First-principles data

crystal	symmetry	case	method	result
Ag1 Pd1 Y2	P4/mmm	neutral Y monovacancy (VY), 32-atom cell	PBEsol	density of states N(E) averaged over approximately E_F ± 0.4 eV 0.728 states/eV per atom
Hf3Zr2C4N	R-3m	neutral C vacancy (next to 6 Hf), 30-atom cell	rev-vdW-DF2	density of states N(E) averaged over approximately E_F ± 0.4 eV 0.209 states/eV per atom
Rh3Ni	Pm-3m	Zn substituting for Ni, 1 in 8	PBEsol	density of states N(E) averaged over approximately E_F ± 0.4 eV 1.447 states/eV per atom; spin polarization P close to the Fermi level -9.01 %; max. atomic spin moment m_s 0.830 Bohr magnetons
Mg2 N1 Sn1 Y1	P4/mmm	neutral antisite Sn on the Y sublattice (SnY), 30-atom cell	PBEsol	density of states N(E) averaged over approximately E_F ± 0.4 eV 0.158 states/eV per atom
Ir2 Pt1	I4/mmm	Ga-on-Pt substitution (GaPt), 1 in 9	r2SCAN	density of states N(E) averaged over approximately E_F ± 0.4 eV 1.036 states/eV per atom
BaPt2As2	I4/mmm	neutral H interstitial, 25-atom cell	HSEsol	density of states N(E) averaged over approximately E_F ± 0.4 eV 0.352 states/eV per atom
Ge3 Ti5	Fmmm	neutral Ge monovacancy (VGe) (9-fold site), 32-atom cell	HSE06	density of states N(E) averaged over approximately E_F ± 0.4 eV 0.774 states/eV per atom
Ag1 In1 Te2	Pmn2_1	-	PBEsol	density of states N(E) averaged over approximately E_F ± 0.4 eV 0.119 states/eV per atom
Mo3 Nb1 S8	Cm	-	HSE06+D3(BJ)	density of states N(E) averaged over approximately E_F ± 0.4 eV 0.205 states/eV per atom
C15 TiCo2	Fd-3m	Ge-on-Ti substitution (GeTi), 1 in 8	HSE06	density of states N(E) averaged over approximately E_F ± 0.4 eV 0.492 states/eV per atom; spin polarization P close to the Fermi level -5.75 %; net spin magnetic moment per cell 17.57 Bohr magnetons; max. atomic spin moment m_s 1.914 Bohr magnetons
Nb6NiAu	Pm-3	Pt substituting for Ni, 1 in 4	HSE06	density of states N(E) averaged over approximately E_F ± 0.4 eV 0.911 states/eV per atom
Al1 Sb3 Zr5	P6_3/mcm	Hg-on-Al substitution (HgAl), 1 in 4	LDA	density of states N(E) averaged over approximately E_F ± 0.4 eV 0.505 states/eV per atom
Ti1 V5 W2	I4/mmm	Hf-on-Ti substitution (Hf_{Ti}), 1 in 4	HSE06	density of states N(E) averaged over approximately E_F ± 0.4 eV 1.049 states/eV per atom
Y3GeTe2	Immm	neutral Te vacancy, 30-atom cell	r2SCAN+SOC	density of states N(E) averaged over approximately E_F ± 0.4 eV 0.356 states/eV per atom
C1 Ca1 Ge2 Mo2	P4/mmm	-	r2SCAN	density of states N(E) averaged over approximately E_F ± 0.4 eV 0.445 states/eV per atom
Ir3 Ni1 Si2	P-4m2	As-on-Si substitution (AsSi), 1 in 8	PBEsol	density of states N(E) averaged over approximately E_F ± 0.4 eV 0.592 states/eV per atom
C7 Mo2 W5	P-6m2	-	LDA	density of states N(E) averaged over approximately E_F ± 0.4 eV 0.183 states/eV per atom
Ga1 Mn1 Pd14	P4/mmm	-	v2-sregTM	density of states N(E) averaged over approximately E_F ± 0.4 eV 1.140 states/eV per atom; spin polarization P close to the Fermi level -0.96 %; max. atomic spin moment m_s 3.921 Bohr magnetons
GaAl6P3As4	P-1	neutral Ga-on-As antisite (next to 4 Al and 2 Ga), 28-atom cell	r2SCAN	density of states N(E) averaged over approximately E_F ± 0.4 eV 0.270 states/eV per atom
Al1 V3 W2	P4/mmm	neutral antisite vanadium on the Al sublattice, 24-atom cell	PBEsol	density of states N(E) averaged over approximately E_F ± 0.4 eV 0.903 states/eV per atom
As3 W2	C2/m	Ni-on-W substitution (NiW) (6-fold site), 1 in 12	PBEsol	density of states N(E) averaged over approximately E_F ± 0.4 eV 0.413 states/eV per atom
Ti5Sn3	P63/mcm	Y substituting for Ti (15-fold site), 1 in 20	HSE06	density of states N(E) averaged over approximately E_F ± 0.4 eV 0.509 states/eV per atom
Hf2 Mo1 N3	P-6m2	-	rev-vdW-DF2	density of states N(E) averaged over approximately E_F ± 0.4 eV 0.542 states/eV per atom
Co5 Fe9 Mn2	P4/mmm	-	PBEsol	density of states N(E) averaged over approximately E_F ± 0.4 eV 0.919 states/eV per atom; spin polarization P close to the Fermi level 4.16 %; max. atomic spin moment m_s 2.535 Bohr magnetons